DFT results

HSE run on diamond-cubic Ge, substitutional Bi atom complexed with a single vacancy, at the measured lattice, charge 0, spin 1/2, about Cs symmetry, nucleus: Bi with 3 Ge at 2.76 to 2.77 Å, part of the defect, 3.28 Å from the atom with the most spin (remark: probably depends on the cell's size; sensitive to the k-mesh; rough, as it's sensitive to the k-mesh; the isotropic part lacks core polarization) finished: smallest-magnitude principal value of the ²⁰⁹Bi hyperfine tensor = 45.9 MHz, ²⁰⁹Bi hyperfine tensor eigenvalue middle in magnitude = 57.1 MHz, bismuth-209 hyperfine principal value, largest by magnitude = 99.5 MHz